Computed values

HSE06 predicts that cubic BaSrBiSbO6 (space group F-43m) has a calculated Eg (direct) of 4.07 eV, a bandgap calculated with spin–orbit coupling (SOC) of 2.47 eV and a calculated lowest direct bandgap including spin-orbit interaction of 3.79 eV.

r2SCAN gives trigonal YScWO6 (space group P-31c) a bulk/shear modulus ratio of 2.09, a compressional wave velocity of 6.55 km/s, a S-wave velocity VS of 3.54 km/s, an average sound velocity of 3.95 km/s, a ΘD of 503 K and a κL,min of 1.4 W/mK.

r2SCAN gives monoclinic Ag5Zn6Al (space group C2/m) an interband contribution to ε2 at 0.5 eV of 91, an interband contribution to ε2 at 0.75 eV of 43, an interband contribution to ε2 at 1 eV of 31, an interband contribution to ε2 at 1.25 eV of 30, an interband contribution to ε2 at 1.5 eV of 25 and an interband contribution to ε2 at 2 eV of 19.

r2SCAN gives tetragonal LaMgPH2 (space group P4mm) a closest Mg–H contact distance of 2.06 angstrom, a closest Mg–P contact distance of 2.53 angstrom and a closest La–H contact distance of 2.58 angstrom.